* Mg6In2N (space group P4/mmm): anisotropic Eliashberg theory in r²SCAN anisotropic Migdal–Eliashberg critical temperature Tc (r²SCAN, SOC-corrected where applicable) 0.0 K
* rhombohedral Pd3B2 (space group R-3c), spin-orbit: if heavy: anisotropic Eliashberg theory in r²SCAN anisotropic Migdal–Eliashberg critical temperature Tc (r²SCAN, SOC-corrected where applicable) 0.0 K